Task: estimate the ωB97M-V//ωB97X-D3(BJ) result for the gas-phase dissociative ionization e⁻ + SnF4(PMe3) → SnF3(PMe3)⁺ (as loosely held pieces) + F + 2 e⁻ (remark: not checked against measurements).
Answer: thermodynamic threshold energy at 0 K 9.74 eV

Q: What does rev-vdW-DF2 give for *SiH3CH3 → *SiH2CH3 + *H over Cu(111) (remark: this method missed its lab check)?
A: The intrinsic activation energy of the surface step, from the adsorbed reactant is 0.07 eV and the TS energy vs. gas-phase reactant is -0.33 eV.

Q: What does HSE06 on r2SCAN geometries give for interstitial Co in amorphous HfO2 (charge 0, mean over cells) (remark: not checked against measurements; a learned potential made the glass; a lower path may be missing)?
A: The activation barrier for moving 10 Å from the ground-state site is 2.05 eV.

Q: What does PBEsol give for interstitial N in a stack of amorphous Al2O3 sandwiched between TiN(001) electrodes (1.7 Å from the electrode's outer plane at interface 1, 8.6×10¹³ per cm²) (remark: one site in one model; includes a wider rearrangement of the stack; another form of the defect shifts it differently; only its sign was checked against measurements)?
A: The electron barrier shift (positive for an increase in effective work function) is 0.46 eV.

Task: estimate the ωB97X-D3(BJ) result for the reactant-complex minimum on the gas-phase potential energy surface for MoOF4 + cyclo[OSiH2OSiH2] → MoO(OSiH2OSiH2F)F3 (singlet; second reactant: a molecular model of a siloxane ring of two Si; surface modeled: silica).
Answer: entropy with respect to the infinitely separated reactants (298 K, 1 bar) -143.4 J/(mol K) and Hirshfeld charge of the first reactant fragment -0.12 e

Task: estimate the HSE06 on r2SCAN+rVV10 geometries result for parallel-stacked bilayer WSe2 in AbA BcB registry (at -4% biaxial strain, sites lettered from the bottom, anions in capitals) (remark: not checked against measurements).
Answer: splitting between the two highest valence bands at K 38 meV and avg. ESP at upper-layer atoms minus avg. ESP at lower-layer atoms -30.0 mV

Task: estimate the r2SCAN+rVV10 result for a vacuum-separated ZrO2 (100) slab containing 6 cation planes and constructed from the antipolar orthorhombic structure (space group Pbca) (indexed on a 10.1 × 5.3 × 5.1 Å cell, at +3% biaxial strain, bare) (remark: not checked against measurements; it may have no barrier to the lower form; only metastable).
Answer: ECN of cation layer 1 from each surface, averaged over the two sides 5.1, ECN of cation layer 2 from each surface, averaged over the two sides 6.7 and ECN of cation layer 3 from each surface, averaged over the two sides 6.8

Q: What does r2SCAN on HSE06 geometries give for the Ti_In-v_In associate in bixbyite indium(III) oxide (charge -1, spin 1/2, on the In site with 6 O at a mean 2.18 Å and the In site with 6 O at a mean 2.19 Å, about C1 symmetry, nucleus: Ti with 6 O at 1.82 to 2.22 Å, part of the defect, 5.28 Å from the atom with the most spin) (remark: not checked against measurements; this charge is never the stable one)?
A: The ⁴⁷Ti quadrupolar coupling constant is -30.4 MHz.

Q: What does PBE0-D3(BJ)/SMD//B3LYP-D4 give for aqueous Si–O scission in a Si(OSiH3)2F-OSiH3 cluster used to model SiO2 (H2O as the attacking species, H2PO4⁻ as the assisting anion) (3 further explicit waters, etchant at 1 mol/L, associative path) (remark: this method missed its lab check)?
A: The ΔG of the reactant complex vs. separated reactants (25 °C) is 26.9 kJ/mol, the relative Gibbs energy of TS1 (Si-O formation, 25 °C, separated reactants taken as zero) is 50.8 kJ/mol, the relative Gibbs energy of intermediate 1 (adduct, 25 °C, separated reactants = 0) is 40.5 kJ/mol, the Gibbs free energy change from the isolated reactants to the second transition state (hydrogen transfer) at 25 °C is 40.5 kJ/mol, the ΔG(IM2) relative to isolated reactants (adduct, T = 25 °C) is 36.6 kJ/mol and the ΔG(INT3, adduct) vs. separated reactants at 25 °C is 47.1 kJ/mol.

Q: What does RPBE + Boltzmann transport give for half-Heusler MgPdSb (remark: the same calculation in r2SCAN missed its lab check)?
A: The phonon contribution to the electrical resistivity at 295 K is 12.3 μΩ-cm, the phonon contribution to the electrical resistivity at 373 K is 15.7 μΩ-cm and the phonon contribution to the electrical resistivity at 673 K is 28.7 μΩ-cm.

Q: What does r2SCAN on HSE06 geometries give for the point defect Co_i in 4H-silicon carbide (space group No. 186) (4H polytype, charge 0, spin 1/2, about Cs symmetry) (remark: this charge is never the stable one)?
A: The summed spin population Σρ(C) is 0.24 electrons, the summed spin population Σρ(Co) is 0.74 electrons and the summed spin population Σρ(Si) is 0.02 electrons.

Q: What does ωB97M-V//r2SCAN+rVV10 give for HCl adsorbed on bare GaAs(110) (coverage 0.74 per nm², intact) (remark: the same calculation in r2SCAN+rVV10 missed its lab check; at best metastable, as a reacted form is lower in r2SCAN+rVV10)?
A: The adsorption energy (negative if bound) is -0.35 eV.